DFT results

r2SCAN+rVV10 on r2SCAN geometries predicts that one impact of a neutral 6.8 eV Xe atom on uncovered Pt(111) substrate (incident at 30° from the normal, on a line that passes 1.18 Å from Pt at the top and 1.58 Å from Pt at the top, slab at 0 K, at the moment of the greatest force on the projectile) (remark: not checked against measurements; one trajectory, not a mean) has a potential energy (relative to the slab at rest and the projectile far away) of 3.17 eV.
RPBE on r2SCAN geometries predicts that one impact of a neutral 14 eV Ar atom on (0001) plane of graphite (incident at 45° from the normal, on a line that passes 2.00 Å from C at the top and 1.01 Å from C at the top, slab at 0 K, at the moment of the greatest force on the projectile) (remark: not checked against measurements; one trajectory, not a mean) has a potential energy (relative to the slab at rest and the projectile far away) of 5.68 eV.
r2SCAN+rVV10 on r2SCAN geometries predicts that one impact of a neutral 50 eV Ar atom on bare Si(100), with buckled dimers (p(2×2)) (incident along the normal, aimed at a point 0.1 Å from the middle of the widest gap between the top atoms, on a line that passes 2.00 Å from Si 1.4 Å below the top and 0.10 Å from Si 2.7 Å below the top, slab at 0 K, at the moment of the greatest force on the projectile) (remark: not checked against measurements; one trajectory, not a mean) has a potential energy (relative to the slab at rest and the projectile far away) of 24.02 eV.
r2SCAN gives one impact of a neutral 25 eV Ar atom on MoS2 monolayer (incident along the normal, on a line that passes 0.98 Å from S at the top and 1.12 Å from Mo 1.6 Å below the top, slab at 0 K, at the moment of the greatest force on the projectile) (remark: not checked against measurements; one trajectory, not a mean) a potential energy (relative to the slab at rest and the projectile far away) of 10.95 eV.
r2SCAN predicts that one impact of a neutral 25 eV Ar atom on Mo(110), with half a layer of O in threefold hollows (2×1) (incident along the normal, aimed at a point 0.1 Å from the highest Mo atom, on a line that passes 1.77 Å from O 1.1 Å above the top and 1.78 Å from O 1.1 Å above the top, slab at 0 K, at the moment of the greatest force on the projectile) (remark: not checked against measurements; one trajectory, not a mean) has a potential energy (relative to the slab at rest and the projectile far away) of 17.37 eV.
RPBE on r2SCAN geometries gives one impact of a neutral 50 eV Ar atom on fluorinated (-111)-oriented surface of monoclinic-phase HfO2 with fluorine at 18.3 atoms per square nanometre (incident along the normal, on a line that passes 1.14 Å from F 1.0 Å above the top and 1.30 Å from Hf 0.5 Å below the top, slab at 0 K, at the moment of the greatest force on the projectile) (remark: not checked against measurements; one trajectory, not a mean) a potential energy (relative to the slab at rest and the projectile far away) of 23.06 eV.
r2SCAN gives one impact of a neutral 25 eV Ar atom on clean Si0.5Ge0.5(100) with the p(2×2) buckled-dimer reconstruction (incident along the normal, aimed at a point 0.1 Å from the middle of the widest gap between the top atoms, on a line that passes 0.51 Å from Ge 2.9 Å below the top and 1.52 Å from Ge 4.3 Å below the top, slab at 0 K, at the moment of the greatest force on the projectile) (remark: not checked against measurements; one trajectory, not a mean) a potential energy (relative to the slab at rest and the projectile far away) of 15.56 eV.
RPBE on r2SCAN geometries gives one impact of a neutral 15 eV Ar atom on uncovered W(110) substrate (incident along the normal, aimed at a point 0.1 Å from the middle of the widest gap between the top atoms, on a line that passes 1.57 Å from W at the top and 1.73 Å from W at the top, slab at 0 K, at the moment of the greatest force on the projectile) (remark: not checked against measurements; one trajectory, not a mean) a potential energy (relative to the slab at rest and the projectile far away) of 13.13 eV.
HSE06 on r2SCAN geometries gives one impact of a neutral 25 eV Ar atom on restructured a-Si3N4 with NH2 and NH (incident along the normal, on a line that passes 1.12 Å from N 4.2 Å below the top and 0.41 Å from Si 5.2 Å below the top, slab at 0 K, at the moment of the greatest force on the projectile) (remark: not checked against measurements; one trajectory, not a mean; a learned potential made the glass) a potential energy (relative to the slab at rest and the projectile far away) of 8.37 eV.
r2SCAN+rVV10 on r2SCAN geometries gives one impact of a neutral 5 eV H atom on uncovered Cu(111) substrate (incident along the normal, aimed at a point 0.1 Å from the highest Cu atom, on a line that passes 0.10 Å from Cu at the top and 1.36 Å from Cu 2.1 Å below the top, slab at 0 K, at the moment of the greatest force on the projectile) (remark: not checked against measurements; one trajectory, not a mean; leaves out the loss to the electrons, which may be larger) a potential energy (relative to the slab at rest and the projectile far away) of 4.70 eV.
r2SCAN gives one impact of a neutral 5 eV H atom on uncovered Ru(0001) substrate (incident along the normal, aimed at a point 0.1 Å from the highest Ru atom, on a line that passes 0.10 Å from Ru at the top and 1.48 Å from Ru 2.0 Å below the top, slab at 0 K, at the moment of the greatest force on the projectile) (remark: not checked against measurements; one trajectory, not a mean; leaves out the loss to the electrons, which may be larger) a potential energy (relative to the slab at rest and the projectile far away) of 4.93 eV.